| crystal | system | functional | remark | result |
|---|---|---|---|---|
| uncovered (110) face of molybdenum | C atom (in C8H24N4Ta; bonded to 3 H and N; one of 8 alike) of reacted Ta(NMe2)5 (split into C8H24N4Ta (on Mo) and C2H6N (on Mo)), coverage 0.89 per nm² | RPBE ΔSCF on r2SCAN+rVV10 geometries | not checked against measurements; other products may be lower; the hole is probably overscreened in this small cell; a charge-transfer final state, so the main line may lie higher | C 1s binding energy plus the adsorbate-free surface's work function, minus the 1s binding energy of C bonded to 3 H and N in gas-phase Ta(NMe2)5 -0.11 eV |
| sinoite (Si2N2O) | F on the O site, net spin 1 μB at charge 0 and 0 μB at charge -1, in a metastable form at charge -1 | r²SCAN | one charge is never the lowest (negative U) | total mass-weighted distortion ΔQ (0/-1) 2.59 amu^½ Å; maximum atomic displacement between charge states 0 and -1 0.40 Å |
| sphalerite ZnSe | Ca on the Zn site, with the pure elements as reservoirs | HSE | not checked against measurements | formation energy ΔEf with the Fermi level at the center of the bandgap -1.33 eV; favoured charge state with the Fermi energy at the middle of the band gap 0.00 e; ΔEf(q = 0) with the Fermi energy at the VBM -1.33 eV |
| (Mg, Ge)-codoped w-AlN with Mg on 16.7% and Ge on 16.7% of cation sites | stress-free, one quasi-random Al32Mg8Ge8N48 cell, uniform polarization reversal through the layered hexagonal structure | r²SCAN | not checked against measurements | switching barrier Eb 261.7 meV per formula unit; energy of the polarization-reversed state with respect to the starting state, for a fixed dopant arrangement -1.9 meV per formula unit; Ps along c (ΔP/2) 132.4 μC/cm² |